Simulation summary

TiZrSe₄ [P2/m], C substitutional on Se (next to 1 Ti and 2 Zr), 1 of 16 replaced by LDA → density of states within about 0.4 eV of the Fermi level 0.326 states/eV per atom